{"compound": "InBPAs", "space_group": "Ima2", "method": "DFT (LDA)", "volume per atom [Å3/atom]": 18.4}
{"compound": "AgFeAlF6", "space_group": "P4_2nm, No. 102", "method": "PBE+U", "volume per atom [Å3/atom]": 13.2}
{"compound": "Ti2AgN2", "space_group": "P4mm, No. 99", "system": "under 10 GPa pressure", "method": "MACE-MPA-0 (machine-learned potential)", "remark": "doubtful: it relaxed to a cell whose proportions differ from the given one's by over 8%", "volume per atom [Å3/atom]": 13.8}
{"compound": "Y2Zr3Al3", "space_group": "Amm2, No. 38", "system": "biaxially strained by +2% in the (010) plane", "method": "MACE-MPA-0 (machine-learned potential)", "remark": "doubtful: it relaxed to a cell whose proportions differ from the given one's by over 8%", "volume per atom [Å3/atom]": 22.4}
{"compound": "Nb2Si3C5", "space_group": "R3m", "system": "at 4 GPa", "method": "DFT (LDA)", "volume per atom [Å3/atom]": 11.4}
{"compound": "SrHfCu8Ge2", "space_group": "Cmmm, No. 65", "system": "biaxially strained by -0.8% in the (010) plane", "method": "DFT-PBEsol", "volume per atom [Å3/atom]": 14.5}
{"compound": "ScTaReZn", "space_group": "F-43m", "method": "DFT-PBE", "volume per atom [Å3/atom]": 16.8}
{"compound": "CoPdCu", "space_group": "P3m1, No. 156", "method": "DFT-PBE", "volume per atom [Å3/atom]": 13.0}
{"compound": "InGa3O6", "space_group": "Cm, No. 8", "system": "[010] axis strained uniaxially by +0.75%", "method": "SevenNet-0 (machine-learned potential)", "volume per atom [Å3/atom]": 11.9}
{"compound": "In2Sb2AlP5", "space_group": "Cm, No. 8", "method": "PET-OMat-S (machine-learned potential)", "remark": "doubtful", "volume per atom [Å3/atom]": 26.1}
{"compound": "Sc3Al2GaN6", "space_group": "Pmm2, No. 25", "method": "MACE-MPA-0 (machine-learned potential)", "volume per atom [Å3/atom]": 10.3}
{"compound": "cubic dititanium carbide", "system": "biaxially strained by +0.5% in the (001) plane", "method": "PET-OMat-S (machine-learned potential)", "volume per atom [Å3/atom]": 13.5}